formula	case	functional	remark	binding energy (positive if they attract) (Fermi level at the conduction band's bottom) [eV]
diamond cubic Si	Pt_{Si}-V_{Si} complex	HSE06	the host may rearrange around v_Si(-2)	3.97